First-principles data

With PBE0-D3(BJ)/SMD//B3LYP-D4, we obtain for water attack on cluster-modeled Y2O3 (Y(OH)2(H2O)-OY(OH)2(H2O)) with Y-O bond rupture in aqueous solution (3 further explicit waters, in pure water, hydrolysis) (remark: this method missed its lab check; includes the metal's uptake of water; the metal may hold too few waters; forms with a further bridge, which can be much lower, were left out) a free energy of the pre-reaction complex with respect to the isolated reactants at 25 °C of -58.1 kJ mol⁻¹, a free energy change from the separate reactants to the Y-O bond-breaking transition state at 25 °C of -23.1 kJ mol⁻¹ and a relative free energy of the product complex (PC) at 25 °C, with the sum of the isolated reactants set to zero of -32.8 kJ mol⁻¹.

Calculations on the reaction of HF with InCl2(H2O)–NHIn(OH)2(H2O) (model compound for InN) that cleaves the In–N linkage in aqueous solution (3 further explicit waters, etchant at 1 mol/L, a path on which the metal first binds the new group) with PBE0-D3(BJ)/SMD//B3LYP-D4 (remark: this method missed its lab check; includes the metal's uptake of water; the metal may hold too few waters; forms with a further bridge, which can be much lower, were left out) yield a free energy of the pre-reaction complex with respect to the isolated reactants at 25 °C of -34.5 kJ mol⁻¹, a relative Gibbs energy of TS1 (In-F formation, 25 °C, separated reactants taken as zero) of 1.2 kJ mol⁻¹, a ΔG(INT) relative to isolated reactants (bond unbroken, new metal-bound group other than H₂O, T = 25 °C) of -34.5 kJ mol⁻¹, a Gibbs energy of the In–N cleavage/H-transfer transition state TS2 at 25 °C relative to the reactants at infinite separation of 26.2 kJ mol⁻¹ and a relative free energy of the product complex (PC) at 25 °C, with the sum of the isolated reactants set to zero of -51.1 kJ mol⁻¹.

Calculations on the silicon nitride wet-etch step in which aqueous HF with HCl breaks the Si-N bond of the model cluster Si(NH2)(OH)2-NH2 (3 further explicit waters, etchant at 1 mol/L, its parts already together, associative path) with r²SCAN-D4/SMD//B3LYP-D4 (remark: this method missed its lab check) yield a free energy of the pre-reaction complex with respect to the isolated reactants at 25 °C of -39.7 kJ mol⁻¹, a ΔG_TS1 referenced to the separate reactants (Si–F bond making and H transfer, T = 25 °C) of -19.0 kJ mol⁻¹, a relative Gibbs energy of intermediate 1 (adduct, 25 °C, separated reactants = 0) of -65.4 kJ mol⁻¹, a Gibbs free energy change from the isolated reactants to the second transition state (involving 2 H transfers) at 25 °C of -56.8 kJ mol⁻¹, a Gibbs energy ΔG of the 2nd intermediate (addition complex) relative to the infinitely separated reactants at 25 °C of -56.6 kJ mol⁻¹ and a G(TS3, 3 H transfers) − ΣG(isolated reactants) at 25 °C of -54.0 kJ mol⁻¹.

Calculations on aqueous Ti-O scission with F⁻ as the etching species (Ti(OH)2F-OTi(OH)3 cluster for TiO2) (3 further explicit waters, etchant at 1 mol/L, a path on which the metal first binds the new group) with ωB97M-V/SMD//B3LYP-D4 (remark: this method missed its lab check; includes the metal's uptake of water; the metal may hold too few waters; forms with a further bridge, which can be much lower, were left out) yield a free energy of the pre-reaction complex with respect to the isolated reactants at 25 °C of -3.3 kJ mol⁻¹, a relative Gibbs energy of TS1 (Ti-F formation, 25 °C, separated reactants taken as zero) of 9.5 kJ mol⁻¹ and a Gibbs energy of the 2nd intermediate with respect to the infinitely separated reactants at 25 °C (bond retained, new group other than water coordinated to the metal) of -22.0 kJ mol⁻¹.

Calculations on the oxidation of the Si-Si bond in the silicon cluster model SiF3-SiH3 by aqueous H2O2/HCl (3 further explicit waters, etchant at 1 mol/L, its parts already together, multistep oxidation) with ωB97M-V/C-PCM//B3LYP-D4 (remark: this method missed its lab check) yield a free energy of the pre-reaction complex with respect to the isolated reactants at 25 °C of 29.9 kJ mol⁻¹, a G_rel of the intermediate (adduct, 25 °C, separated reactants as reference) of 61.3 kJ mol⁻¹, a ΔG_rel(TS2) vs. separated reactants, 2 Si-O bonds made, Si-Si and O-O broken, 25 °C of 73.1 kJ mol⁻¹ and a relative free energy of the product complex (PC) at 25 °C, with the sum of the isolated reactants set to zero of -517.7 kJ mol⁻¹.

With ωB97M-V/SMD//B3LYP-D4, we obtain for silicon oxidation by aqueous H2O2 in the cluster approximation (Si-Si bond of SiH2(SiH3)-SiH3) (2 further explicit waters, etchant at 1 mol/L, multistep oxidation) (remark: this method missed its lab check) a free energy of the pre-reaction complex with respect to the isolated reactants at 25 °C of 24.8 kJ mol⁻¹, a relative Gibbs energy of TS1 (Si-O formation, 25 °C, separated reactants taken as zero) of 118.5 kJ mol⁻¹, a Gibbs free energy of the intermediate (bond intact) relative to the separated reactants at 25 °C of 111.6 kJ mol⁻¹, a ΔG‡ of TS2 measured from the separated reactants at 25 °C (Si–O formation with Si–Si and O–O scission) of 117.0 kJ mol⁻¹ and a relative free energy of the product complex (PC) at 25 °C, with the sum of the isolated reactants set to zero of -466.6 kJ mol⁻¹.

With r²SCAN-D4/SMD//B3LYP-D4, we obtain for acid hydrolysis of the Ge–Si bond in the SiGe cluster model Ge(SiH3)2(OH)-SiH3 by aqueous H3O⁺ (3 further explicit waters, etchant at 1 mol/L, direct path with no adduct) (remark: this method missed its lab check; probably too high, as the hydronium must stay beside the bond) a free energy of the pre-reaction complex with respect to the isolated reactants at 25 °C of 20.1 kJ mol⁻¹, a ΔG(separated reactants → TS, 25 °C) for concerted Ge–O formation, Ge–Si cleavage and H transfer of 174.4 kJ mol⁻¹ and a relative free energy of the product complex (PC) at 25 °C, with the sum of the isolated reactants set to zero of 16.1 kJ mol⁻¹.

Calculations on the aqueous cleavage of the Ge-Ge bond of Ge(OH)3-GeH3 (a cluster model of germanium) by NH2O⁻ (3 further explicit waters, etchant at 1 mol/L, associative path) with r²SCAN-D4/SMD//B3LYP-D4 (remark: this method missed its lab check) yield a free energy of the pre-reaction complex with respect to the isolated reactants at 25 °C of -11.1 kJ mol⁻¹, a relative Gibbs energy of TS1 (Ge-O formation, 25 °C, separated reactants taken as zero) of 11.1 kJ mol⁻¹, a relative Gibbs energy of intermediate 1 (adduct, 25 °C, separated reactants = 0) of -4.3 kJ mol⁻¹, a ΔG(TS2, Ge–Ge cleavage) vs. separated reactants at 25 °C of 70.2 kJ mol⁻¹, a ΔG(separated reactants → Int2) at 25 °C, with the bond cleaved and a new substituent on the central atom of 54.7 kJ mol⁻¹ and a TS3 free energy referenced to the free reactants (H transfer, 25 °C) of 63.3 kJ mol⁻¹.

Calculations on the reaction of HF with AlF2(H2O)–OAl(OH)2(H2O) (model compound for Al2O3) that cleaves the Al–O linkage in aqueous solution (3 further explicit waters, etchant at 1 mol/L, a path on which the metal first binds the new group) with LC-ωPBE-D3(BJ)/SMD//B3LYP-D4 (remark: this method missed its lab check; includes the metal's uptake of water; the metal may hold too few waters; forms with a further bridge, which can be much lower, were left out) yield a free energy of the pre-reaction complex with respect to the isolated reactants at 25 °C of -36.0 kJ mol⁻¹, a relative Gibbs energy of TS1 (Al-F formation, 25 °C, separated reactants taken as zero) of -5.2 kJ mol⁻¹, a ΔG(INT) relative to isolated reactants (bond unbroken, new metal-bound group other than H₂O, T = 25 °C) of -51.6 kJ mol⁻¹, a ΔG of TS2 vs. separated reactants (Al–O cleavage, 25 °C) of -13.6 kJ mol⁻¹ and a relative free energy of the product complex (PC) at 25 °C, with the sum of the isolated reactants set to zero of -36.6 kJ mol⁻¹.

Calculations on Si–Sb bond breaking in the Sb-doped Si model cluster SiF3–SbH2 by OH⁻ in water (3 further explicit waters, etchant at 1 mol/L, associative path) with r²SCAN-D4/SMD//B3LYP-D4 (remark: this method missed its lab check) yield a free energy of the pre-reaction complex with respect to the isolated reactants at 25 °C of 32.4 kJ mol⁻¹, a relative Gibbs energy of intermediate 1 (adduct, 25 °C, separated reactants = 0) of -62.6 kJ mol⁻¹, a ΔG of TS2 vs. separated reactants (Si–Sb cleavage, 25 °C) of -33.2 kJ mol⁻¹, a ΔG(separated reactants → Int2) at 25 °C, with the bond cleaved and a new substituent on the central atom of -57.6 kJ mol⁻¹, a Gibbs free energy of intermediate 3 (bond cleaved, new group on the central atom) relative to the separated reactants at 25 °C of -46.1 kJ mol⁻¹ and a G(TS4) − G(separated reactants) for H transfer at 25 °C of -42.5 kJ mol⁻¹.

Calculations on Si–Si oxidation in Si(OH)3–SiH2SiH3 (Si cluster model) by CH3COOOH(aq) (3 further explicit waters, etchant at 1 mol/L, multistep oxidation) with r²SCAN-D4/SMD//B3LYP-D4 (remark: this method missed its lab check) yield a free energy of the pre-reaction complex with respect to the isolated reactants at 25 °C of 11.2 kJ mol⁻¹, a ΔG_TS1 referenced to the separate reactants (Si–O bond making and H transfer, T = 25 °C) of 55.7 kJ mol⁻¹, a G_rel of the intermediate (adduct, 25 °C, separated reactants as reference) of 40.6 kJ mol⁻¹, a ΔG‡ of TS2 measured from the separated reactants at 25 °C (Si–O formation with Si–Si and O–O scission) of 32.4 kJ mol⁻¹ and a relative free energy of the product complex (PC) at 25 °C, with the sum of the isolated reactants set to zero of -515.6 kJ mol⁻¹.

Calculations on the aqueous cleavage of the Si-N bond of Si(OPO(OH)2)(OH)2-NHSiH3 (a cluster model of nitride in phosphoric acid) by HF2⁻ with NH4⁺ (3 further explicit waters, etchant at 1 mol/L, its parts already together, associative path) with ωB97M-V/SMD//B3LYP-D4 (remark: this method missed its lab check) yield a free energy of the pre-reaction complex with respect to the isolated reactants at 25 °C of 6.4 kJ mol⁻¹, a ΔG_TS1 referenced to the separate reactants (Si–F bond making and H transfer, T = 25 °C) of 19.6 kJ mol⁻¹, a G_rel of the intermediate (adduct, 25 °C, separated reactants as reference) of -41.7 kJ mol⁻¹, a ΔG of TS2 vs. separated reactants (Si–N cleavage, 25 °C) of -28.8 kJ mol⁻¹ and a relative free energy of the product complex (PC) at 25 °C, with the sum of the isolated reactants set to zero of -87.3 kJ mol⁻¹.

With PBE0-D3(BJ)/SMD//B3LYP-D4, we obtain for the aqueous cleavage of the Si-O bond of Si(OSiH3)2(CH3)-OSiH3 (a cluster model of a low-k organosilicate) by water (helped by acetic acid) (3 further explicit waters, etchant at 1 mol/L, associative path) (remark: this method missed its lab check) a free energy of the pre-reaction complex with respect to the isolated reactants at 25 °C of 23.2 kJ mol⁻¹, a G_rel of the intermediate (adduct, 25 °C, separated reactants as reference) of 81.0 kJ mol⁻¹, a ΔG‡ of TS2 (Si–O scission with 2 H transfers, 25 °C) measured from the separated reactants of 91.1 kJ mol⁻¹ and a relative free energy of the product complex (PC) at 25 °C, with the sum of the isolated reactants set to zero of 27.5 kJ mol⁻¹.

With DLPNO-CCSD(T)/CBS//B3LYP-D4 plus ωB97M-V/SMD solvation, we obtain for the aqueous cleavage of the Si-Si bond of SiH2F-SiH3 (a cluster model of silicon) by water (helped by NH3) (3 further explicit waters, etchant at 1 mol/L, associative path) (remark: this method missed its lab check) a free energy of the pre-reaction complex with respect to the isolated reactants at 25 °C of 31.7 kJ mol⁻¹, a Gibbs free energy of the first transition state (Si-O bond formation and 2 H transfers) relative to the separated reactants at 25 °C of 54.7 kJ mol⁻¹, a relative Gibbs energy of intermediate 1 (adduct, 25 °C, separated reactants = 0) of 29.1 kJ mol⁻¹, a ΔG(TS2, Si–Si cleavage) vs. separated reactants at 25 °C of 53.8 kJ mol⁻¹, a ΔG(separated reactants → Int2) at 25 °C, with the bond cleaved and a new substituent on the central atom of 38.7 kJ mol⁻¹ and a relative free energy of the product complex (PC) at 25 °C, with the sum of the isolated reactants set to zero of -90.8 kJ mol⁻¹.

With DLPNO-CCSD(T)/CBS//B3LYP-D4 plus ωB97M-V/SMD solvation, we obtain for the aqueous cleavage of the Si-Si bond of Si(SiH3)F2-SiH3 (a cluster model of silicon) by F⁻ (1 further explicit water, etchant at 1 mol/L, associative path) (remark: this method missed its lab check; with so few waters the separated reactants lie too high, so the etchant seems too reactive) a free energy of the pre-reaction complex with respect to the isolated reactants at 25 °C of 28.5 kJ mol⁻¹, a relative Gibbs energy of intermediate 1 (adduct, 25 °C, separated reactants = 0) of -51.3 kJ mol⁻¹, a ΔG(separated reactants → Int2) at 25 °C, with the bond cleaved and a new substituent on the central atom of 7.0 kJ mol⁻¹ and a relative free energy of the product complex (PC) at 25 °C, with the sum of the isolated reactants set to zero of -161.8 kJ mol⁻¹.

Calculations on the aqueous oxidation of the Si-H bond of SiH(SiH3)2-H (a cluster model of silicon) by H2O2 (no further explicit waters, etchant at 1 mol/L, one-step oxidation) with ωB97M-V/SMD//B3LYP-D4 (remark: this method missed its lab check) yield a free energy of the pre-reaction complex with respect to the isolated reactants at 25 °C of 24.6 kJ mol⁻¹, a Gibbs energy of activation Δ‡G at 25 °C referenced to the separated reactants (Si–O and H–O bond making, Si–H and O–O bond breaking) of 168.5 kJ mol⁻¹ and a relative free energy of the product complex (PC) at 25 °C, with the sum of the isolated reactants set to zero of -393.5 kJ mol⁻¹.